Computed values

1. BaSbAsO6 (P312, #149): rev-vdW-DF2 calculated electronic band gap 3.22 eV